Computed values

According to GGA-PBEsol, a 2D sheet of Ta3NbSe8 (remark: doubtful: the cell and its end members may not have kept one structure) has a mixing energy relative to isostructural TaSe2 and NbSe2 sheets of -1.409 meV per atom.